DFT results

Within HSE06 on r2SCAN geometries, an O atom (bonded to 1 Ga and 3 Zn; 3.39 Å from the defect) at interstitial H (charge -1; as H on metal; nearest metals Zn at 1.6 Å, Zn at 1.7 Å, Ga at 2.7 Å, In at 2.9 Å and In at 3.3 Å) in a-InGaZnO<sub>4</sub> (cooling rate 3 K/ps) (remark: such values missed their lab check; a learned potential made the glass; usually not the lowest form at this charge) is found to have an oxygen-17 quadrupolar coupling C_Q of -2.78 MHz.